DFT results

| compound | space group | system | method | result | measured |
|---|---|---|---|---|---|
| antifluorite Mg₂Ge | - | - | AMSET without the carriers' screening of phonons (r2SCAN's bands fitted to HSE06's, with spin-orbit coupling) | mobility of holes at 300 K by AMSET 148 cm²/(V s); peak power factor with holes at 300 K by AMSET 23.3 μW/(cm K²); Seebeck coefficient with 10¹⁹ holes per cm³ at 300 K by AMSET 280 μV/K; peak figure of merit with holes at 300 K for an assumed lattice 0.39; mobility of holes at 300 K by AMSET along the second-best axis 148 cm²/(V s); rate at which polar phonons scatter holes in the pure crystal at 300 K 26.4 per ps | hole mobility = 110 cm²/(V s) (298 K) |
| Ge1 Hg2 P4 Si1 | I4̄ | - | AMSET without the carriers' screening of phonons (r2SCAN's bands fitted to HSE06's, with spin-orbit coupling) | mobility of holes at 300 K by AMSET 194 cm²/(V s); peak power factor with holes at 300 K by AMSET 15.5 μW/(cm K²); Seebeck coefficient with 10¹⁹ holes per cm³ at 300 K by AMSET 214 μV/K; peak figure of merit with holes at 300 K for an assumed lattice 0.25; mobility of holes at 300 K by AMSET along the second-best axis 132 cm²/(V s); rate at which polar phonons scatter holes in the pure crystal at 300 K 23.7 per ps | - |
| Cu2 Hg1 S4 Si1 | Pmn2₁ | - | AMSET without the carriers' screening of phonons (r2SCAN's bands fitted to HSE06's, with spin-orbit coupling) | mobility of holes at 300 K by AMSET 16 cm²/(V s); Seebeck coefficient with 10¹⁹ holes per cm³ at 300 K by AMSET 341 μV/K; mobility of holes at 300 K by AMSET along the second-best axis 10 cm²/(V s); rate at which polar phonons scatter holes in the pure crystal at 300 K 100.3 per ps; share of polar phonons in the pure crystal's scattering of holes at 300 K 96 %; conductivity with 10¹⁹ holes per cm³ at 300 K by AMSET 19 S/cm | - |
| BaCu2O2 | I41/amd | - | AMSET without the carriers' screening of phonons (r2SCAN's bands fitted to HSE06's, with spin-orbit coupling) | mobility of holes at 300 K by AMSET 3 cm²/(V s); peak power factor with holes at 300 K by AMSET 1.1 μW/(cm K²); Seebeck coefficient with 10¹⁹ holes per cm³ at 300 K by AMSET 358 μV/K; peak figure of merit with holes at 300 K for an assumed lattice 0.03; mobility of holes at 300 K by AMSET along the second-best axis 1 cm²/(V s); rate at which polar phonons scatter holes in the pure crystal at 300 K 320.9 per ps | - |
| CdI2-type SiS2 | P-3m1 | temperature: 300, bands: hse06, carriers: holes, doping: 19 | AMSET without the carriers' screening of phonons (r2SCAN's bands fitted to HSE06's, without spin-orbit coupling) | mobility of holes at 300 K by AMSET 80 cm²/(V s); mobility of holes at 300 K by AMSET along the second-best axis 100 cm²/(V s); share of polar phonons in the pure crystal's scattering of holes at 300 K 67 %; rate at which polar phonons scatter holes in the pure crystal at 300 K 24.4 per ps; mobility with 10¹⁹ holes per cm³ at 300 K by AMSET 30 cm²/(V s); conductivity with 10¹⁹ holes per cm³ at 300 K by AMSET 48 S/cm | - |